formula & space group & system & functional & result \\
\hline
FrNa$_2$Bi & Pmmn, No. 59 & - & GGA-PBEsol & formation energy -0.36 eV/atom \\
RbSrCl3(001) surface & Pnma & film 7.6 angstroms in thickness & r²SCAN & ionization potential 6.96 eV \\